Calculated properties

When the reaction CpH* → (Cp)* + H* on Ru(0001) is calculated with RPBE//rev-vdW-DF2 (remark: not checked against measurements), the energy of reaction with all species adsorbed separately is -0.59 eV.
When a Ga atom (bonded to 4 O at 1.81 to 1.89 Å) in amorphous InGaZnO4 of low density (5.53 g/cm³) (defect-free, quenched sample 6) is calculated with LAK on r2SCAN geometries (remark: such values missed their lab check; a learned potential made the glass), the C_Q (e²qQ/h) of ⁷¹Ga is 13.2 MHz.
We ran r2SCAN+rVV10 on a C atom (in C5H8O2; bonded to 3 H and C; one of 2 alike) of reacted acetylacetone (enol) (turned into C6H11O2 (with CH3 from the slab, on Si)) on amorphous SiO2 with 4.1 Si-CH3 per nm² (coverage 0.69 per nm²) (remark: one small patch, and a learned potential made the glass; other products may be lower) and found that its d_C-H is 1.09 angstrom, its bond length d(C-C) is 1.50 angstrom and its vertical distance above the highest heavy atom of the adsorbate-free surface is 3.4 angstrom.
We ran HSE on C on O's site next to a vacancy of O in monoclinic ZrO2 (P21/c) (in its lowest form at each charge) (remark: not checked against measurements) and found that its P_min (q = 0), lowest principal value of the elastic dipole tensor Pij (P > 0 for expansion) is 2.8 eV, its P2 (q = 0), elastic dipole tensor eigenvalue with P1 ≤ P2 ≤ P3 (positive for expansion) is 4.5 eV and its maximum eigenvalue of the elastic dipole tensor Pij for q = 0 (positive = expansive) is 7.5 eV.
When a Ga atom (bonded to 4 O; to 5 O without the defect; 2.34 Å from the defect) at interstitial H (charge -1; as a hydroxyl; nearest metals Ga at 2.3 Å, Zn at 2.6 Å, Ga at 2.7 Å, Zn at 2.9 Å and Zn at 3.3 Å) in amorphous In-Ga-Zn oxide (In:Ga:Zn = 1:3:2) is calculated with HSE06 on r2SCAN geometries (remark: such values missed their lab check; a learned potential made the glass; metals trap two of the electrons, and in HSE06 such forms are almost never as stable as charge +1), the C_Q (e²qQ/h) of ⁷¹Ga is 29.0 MHz.
We ran r2SCAN+rVV10//rev-vdW-DF2 on bond cleavage in adsorbed SiH₂N(C(CH₃)(NCH(CH₃)₂))(CH(CH₃)₂) yielding the adsorbates SiHN(C(CH₃)(NCH(CH₃)₂))(CH(CH₃)₂) and H on CoSi₂(110) with mixed Co/Si termination (remark: not checked against measurements) and found that its energy of reaction with all species adsorbed separately is -0.09 eV.
When the elementary step Al(CH₃)I₂* + * → Al(CH₃)I* + I* on Mo(110) is calculated with harmonic transition-state theory on r2SCAN+rVV10//rev-vdW-DF2 (remark: the same calculation in rev-vdW-DF2 missed its lab check on barriers; the path may not begin at the reactant's pose), the log10 of the reactive uptake coefficient per gas-surface collision at T = 300 °C is 0.0.
We ran ωB97X-D3(BJ) on the transition state of the gas-phase oxidative addition MoCp2 + H2O → MoHCp2(OH) (triplet channel) and found that its breaking O–H bond length is 1.62 angstrom, its Mayer bond index of the breaking O···H bond is 0.20, its interatomic distance R(Mo-O) of the incipient bond is 2.48 angstrom, its BO_Mayer(Mo–O) of the forming bond is 0.46, its interatomic distance R(Mo-H) of the incipient bond is 1.69 angstrom and its BO_Mayer(Mo–H) of the forming bond is 0.68.
We ran optB88-vdW//rev-vdW-DF2 on CCCHCO* on W(110) (remark: the same calculation in rev-vdW-DF2 missed its lab check) and found that its energy of formation from CH₄(g), H₂O(g) and H₂(g) is 3.17 eV.
When an ordered monolayer of the phosphonic acid C10H6F17O3P (R-PO(OH)2 → RPO3H* + H*, R = 1H,1H,2H,2H-perfluorodecyl, H* on a surface anion) on adsorbate-free monoclinic HfO₂(001) surface is calculated with rev-vdW-DF2 (remark: not checked against measurements; a small difference, which magnifies errors; at one density or more, protons moved, so the layer isn't quite the equation's product; at one density or more, includes a rearrangement of the surface; at one density or more, the reference surface relaxed to a lower form), the ΔE_rxn per additional molecule for a coverage change from 1.90 to 2.53 nm⁻² (exothermic if negative) is -3.5 eV.
When the In-As pair (In_Si–As_Si) in diamond cubic Si (most stable configuration of each charge state) is calculated with HSE, the formation energy relative to the unstrained crystal at -1.5% hydrostatic volume strain, defect charge 0 is 126 meV, the formation energy relative to the unstrained crystal at +1.5% hydrostatic volume strain, defect charge 0 is -124 meV, the change in defect formation energy at -2% biaxial strain in the (001) plane, most favorable orientation, charge state 0 is 205 meV, the change in defect formation energy at +2% biaxial strain in the (001) plane, most favorable orientation, charge state 0 is -213 meV, the ΔE_form (-1% strain, uniaxial stress ∥ [110], q = 0, most stable orientation) is 46 meV and the ΔE_form (+1% strain, uniaxial stress ∥ [110], q = 0, most stable orientation) is -52 meV.
We ran transition-state theory on ωB97M-V//r2SCAN+rVV10 on HfI4 adsorbed on NH₂/NH-terminated amorphous Si₃N₄ (4.3 NH₂/nm², 4.3 NH/nm²) (1.16 nm² surface unit cell, gas-phase pressure of 10 Pa) (remark: not checked against measurements; includes a surface proton's move; one patch of a glass that a learned potential made; the slab has a lower form) and found that its log10 of the equilibrium fractional coverage of the molecular (non-dissociated) precursor state at 250 °C, ignoring its reactions is 0.0.
When Sn on the P site (Sn_P) in zinc-blende BP (No. 216) is calculated with HSE (remark: unreliable, as a larger cell changes the relaxation energy greatly; not checked against measurements), the mean phonon energy Eph for capture of an electron by the 0 charge state is 84 meV.
We ran GGA-PBEsol on Ba3Cd2Sb4 (C2/m) (r2SCAN structure, axes b < c < a) (remark: without dispersion, so weakly bound layers or chains may lie too far apart) and found that its average Fermi velocity is 4.45 ×10⁵ m/s.
When a Si atom (bonded to 1 H at 1.47 Å and 3 O at 1.62 to 1.64 Å; 3.6 Å into the amorphous SiO2 from the interface) in a stack of SiO2 on Si(001) under 1.5% biaxial tension is calculated with HSE06 ΔSCF (remark: atoms' shifts narrowly missed their lab check; one small model of the interface; the frozen core made Si's shifts 12% too large in test molecules; includes this model's interface dipole), the Si 2p core-level shift with respect to the mean binding energy in the silicon interior is 3.69 eV.
We ran r2SCAN + spin-orbit coupling on Ru₇Sc₄Ge₆ (No. 229) (r²SCAN geometry) and found that its ρλ at constant λ is 28.6 ×10⁻¹⁶ Ω m².